GeO₂ (germania) (#205) (under an applied pressure of 6 GPa) was studied in PBEsol, where its lattice constant a equals 4.676 Å, its density equals 6.797 g/cm³, its mean distance to the nearest neighbour equals 1.911 Å, its shortest distance from Ge to its first shell of neighbours equals 1.911 Å, its longest distance from Ge to its first shell of neighbours equals 1.911 Å and its change in volume equals -2.193 %. In the lab, GeO2 (tetragonal, P42/mnm) at ambient pressure shows a density of 6.239 g/cm³ (298 K).
CoFe (#221) was studied in PBEsol (remark: doubtful), where its lattice constant a equals 2.733 Å, its density equals 9.333 g/cm³ and its mean distance to the nearest neighbour equals 2.367 Å. In the lab, it shows a = 2.85 Å (simple cubic) and a density of 8.2 g/cm³ (wairauite).